DFT results

## Nb7TaLi8O24 (R3, rhombohedral), V_Li center, site 3a at 0 0 0, in the growth that favours it most
r2SCAN with HSE06 band edges results
formation energy in the +2 charge state with the Fermi level at the valence band maximum: 0.35 eV
formation energy in the -1 charge state with the Fermi level at the valence band maximum: 3.21 eV

## WY2O6 (P2_12_12_1, orthorhombic), Cl_O center, site 4a at 0.18 0.64 0.82
hybrid DFT (HSE06) results
(+1/0) thermodynamic transition level above the valence band edge: 3.79 eV
donor ionization energy (+1/0): 1.20 eV